{"formula": "(10-17) InGeTe₂ surface", "sg": "R-3m", "xc": "r2SCAN+rVV10", "surface energy σ [J m-2]": 0.39}
{"formula": "Mg3Al3N5", "sg": "R3m", "case": "(10-11) surface", "xc": "DFT (r2SCAN)", "surface energy σ [J m-2]": 1.68}
{"formula": "(100) Ge₄Se surface", "sg": "Immm", "xc": "DFT (r2SCAN)", "surface energy σ [J m-2]": 0.48}
{"formula": "(01-12) NiCoZr₂GeSb surface", "sg": "R3m", "case": "no spin", "xc": "DFT (r2SCAN)", "remark": "may be polar", "surface energy σ [J m-2]": 1.96}
{"formula": "(010) Ni₃La₃Si₇ surface", "sg": "Amm2", "case": "no spin", "xc": "DFT (r2SCAN)", "surface energy σ [J m-2]": 1.27}
{"formula": "Tl2PdAs4Se6S2", "sg": "C2/m", "case": "(100) surface", "xc": "r2SCAN+rVV10", "remark": "perhaps lowered by a distortion", "surface energy σ [J m-2]": 0.19}
{"formula": "(10-14) Cu₂Mg₂Ca₃As₄ surface", "sg": "P-3m1", "xc": "DFT (r2SCAN)", "surface energy σ [J m-2]": 0.88}
{"formula": "(11-22) ordered NiSb₀.₅As₀.₅ surface", "sg": "P-6m2", "case": "no spin", "xc": "r2SCAN+rVV10", "surface energy σ [J m-2]": 1.03}
{"formula": "(101) Sn₂Cu₂CaTe₄ surface", "sg": "I-4m2", "xc": "r2SCAN+rVV10", "surface energy σ [J m-2]": 0.47}
{"formula": "(01-15) Ta₃N surface", "sg": "R-3c", "xc": "DFT (r2SCAN)", "surface energy σ [J m-2]": 2.82}
{"formula": "(111) SnIn₂₂ZnO₃₂ surface", "sg": "P-42m", "xc": "DFT (PBEsol)", "surface energy σ [J m-2]": 0.56}
{"formula": "(120) CuZrHf surface", "sg": "Fmmm", "xc": "DFT (r2SCAN)", "surface energy σ [J m-2]": 1.89}
{"formula": "(110) brownmillerite-type Al₂Ca₂O₅ surface", "xc": "DFT (r2SCAN)", "surface energy σ [J m-2]": 1.53}
{"formula": "(001) CuB₄As₃S₂ surface", "sg": "I-4m2", "xc": "DFT (r2SCAN)", "remark": "may be polar", "surface energy σ [J m-2]": 1.39}
{"formula": "(100) TaSn₂Pb₄SbO₁₃ surface", "sg": "C2", "xc": "DFT (r2SCAN)", "surface energy σ [J m-2]": 0.93}
{"formula": "(110) ordered Mg₀.₅Zn₀.₅S surface", "sg": "I-42d", "xc": "DFT (r2SCAN)", "surface energy σ [J m-2]": 0.61}
{"formula": "(10-12) MgTeS₃ surface", "sg": "P6₃", "xc": "r2SCAN+rVV10", "surface energy σ [J m-2]": 0.47}
{"formula": "SiP", "sg": "I4/m", "case": "(110) surface", "xc": "DFT (r2SCAN)", "remark": "may be polar", "surface energy σ [J m-2]": 0.65}
{"formula": "(110) Be₄PtCo₃ surface", "sg": "P4/mmm", "xc": "DFT (r2SCAN)", "surface energy σ [J m-2]": 2.58}
{"formula": "(210) AuCsGe₂Cl₆ surface", "sg": "Pa-3", "xc": "DFT (r2SCAN)", "surface energy σ [J m-2]": 0.09}
{"formula": "(100) gamma-Y₂Si₂O₇ surface", "xc": "DFT (r2SCAN)", "remark": "perhaps lowered by a distortion", "surface energy σ [J m-2]": 1.23}
{"formula": "(11-20) Ga₉Cu₃₇Si₆ surface", "sg": "R3m", "xc": "DFT (r2SCAN)", "surface energy σ [J m-2]": 1.21}
{"formula": "NbMo2Tc3", "sg": "P-3m1", "case": "(21-32) surface", "xc": "r2SCAN+rVV10", "surface energy σ [J m-2]": 3.23}
{"formula": "(001) α-SnO surface", "xc": "DFT (r2SCAN)", "surface energy σ [J m-2]": 0.11}
{"formula": "(112) Zr₃Sc₄O₁₂ surface", "sg": "P-1", "xc": "DFT (r2SCAN)", "surface energy σ [J m-2]": 0.99}
{"formula": "(103) Lu₃As₂Se surface", "sg": "Immm", "xc": "DFT (r2SCAN)", "surface energy σ [J m-2]": 0.74}
{"formula": "epsilon-Ag3Sn", "sg": "Pmmn", "case": "(010) surface", "xc": "DFT (r2SCAN)", "surface energy σ [J m-2]": 0.80}
{"formula": "Mg4P6N12Te", "sg": "P63mc", "case": "(21-30) surface", "xc": "DFT (r2SCAN)", "remark": "perhaps lowered by a distortion", "surface energy σ [J m-2]": 1.33}
{"formula": "(100) BiLa₂SbO₄Se₂ surface", "sg": "Amm2", "xc": "DFT (r2SCAN)", "surface energy σ [J m-2]": 0.89}
{"formula": "(3-10) SnCd₅Li₆Sb₄ surface", "sg": "P1", "xc": "r2SCAN+rVV10", "surface energy σ [J m-2]": 0.61}
{"formula": "LiNbIr8", "sg": "Cm", "case": "(20-1) surface", "xc": "DFT (r2SCAN)", "surface energy σ [J m-2]": 2.51}
{"formula": "(001) Al₂Ag₅Ni surface", "sg": "P4/mmm", "case": "no spin", "xc": "DFT (r2SCAN)", "surface energy σ [J m-2]": 0.95}